| formula | symmetry | system | method | remark | change in total cell magnetization due to one vacancy [Bohr magnetons] |
|---|---|---|---|---|---|
| AgMgZnAlTe4 | I-4 | neutral Te vacancy | r2SCAN+rVV10 | - | 0.00 |
| InZr2N2 | P4/nmm | neutral indium monovacancy (VIn) | r²SCAN | - | 0.00 |
| B9C3N8 | Pm | neutral nitrogen monovacancy (VN) | r²SCAN | - | 0.00 |
| Mg2PtCu3 | R-3m | neutral magnesium monovacancy (VMg) | r²SCAN | - | 0.00 |
| Y2NiOs3Si4 | P-4m2 | neutral yttrium monovacancy (VY) | r²SCAN | - | 0.00 |
| Cd7I12 | P2/m | neutral cadmium monovacancy (VCd) | r2SCAN+rVV10 | - | 0.00 |
| Ru2TaO6 | P42/mnm | neutral O vacancy | r²SCAN | - | 0.62 |
| RbBiSe2 | R-3m | neutral Se vacancy | r2SCAN+rVV10 | - | 0.00 |
| CoSc2O4 | P4122 | neutral O vacancy | r2SCAN+U | - | 0.00 |
| YAg8Al4 | I4/mmm | neutral aluminum monovacancy (VAl) | r²SCAN | - | 0.00 |
| OsPt2Sb2As2Te2 | Pbca | neutral antimony monovacancy (VSb) | r2SCAN+rVV10 | - | 0.00 |
| Sr2CuAsTe | P6_3/mmc | neutral tellurium monovacancy (VTe) | r2SCAN+rVV10 | - | 0.00 |
| Ta2Te2O11 | C2/c | neutral oxygen monovacancy (VO) | r2SCANh | - | 0.00 |
| Li12Cu5MgAl15Se7S25 | P1 | neutral aluminum monovacancy (VAl) | r²SCAN | unsure | 0.00 |
| Y2Zn4ThO4S5 | P-4m2 | neutral oxygen monovacancy (VO) | r²SCAN | - | 0.00 |
| Ni4VW3O16 | P2 | neutral oxygen monovacancy (v_O) | r²SCAN | - | 1.82 |